Compound & Space group & System & observed & Method & Calculated electronic band gap [eV] \\
\hline
Li$_{2}$TlCl$_{3}$ & P$\bar{4}$m2 & - & - & r²SCAN+rVV10 & 4.28 \\
Na$_{5}$H$_{4}$F & C2/m & - & - & HSE & 5.01 \\
Ti$_{3}$Nb$_{3}$Ge$_{2}$Si(10$\bar{1}$0) slab & P$\bar{6}$2m & 5.9 Å thick & - & HSE & 0.00 \\
IrRh$_{3}$(110) slab & Pmmm & 4.4 Å thick & - & HSE & 0.00 \\
BaV$_{2}$F$_{12}$ & P1 & atomically thin sheet, 2-layer stack & - & HISS & 5.81 \\
Sc$_{2}$Pt$_{3}$Sn(10$\bar{1}$0) slab & P$\bar{3}$m1 & 4.0 Å thick & - & r²SCAN+SOC & 0.00 \\
ordered AlP$_{0.6}$Sb$_{0.4}$ & Imm2 & - & - & GW (G0W0@r²SCAN) & 1.17 \\
LiVF$_{4}$(100) slab & Cmmm & 9.6 Å thick & - & r²SCAN & 0.00 \\
ordered LaNiAs$_{0.5}$P$_{0.5}$ & P$\bar{6}$m2 & - & - & HSE & 0.00 \\
Sc$_{4}$Zn$_{3}$Al(11$\bar{2}$0) slab & R$\bar{3}$m & 7.0 Å thick & - & HSE & 0.00 \\
Ca$_{6}$NiAs$_{2}$ & P$\bar{6}$2m & - & - & GGA-PBEsol & 0.00 \\
MnPt$_{2}$Se$_{6}$ & C2/m & atomically thin sheet, 1L nanosheet & - & HSEsol & 0.81 \\
AlSb(101) slab & P4$_{2}$/mnm & 11.3 Å thick & bulk AlSb (cubic, F-43m): band gap 1.62 eV (298 K) & HSE & 1.39 \\
rock-salt RaO(110) slab & - & 4.0 Å thick & - & N12-SX & 2.38 \\
Sr5N2S2 & C2/m & (010) surface, 9.7 Å film & - & HSE & 1.48 \\
AgCuAu2Sn2 & Cmme & (110) surface, 5.3 Å film & - & HISS & 0.00 \\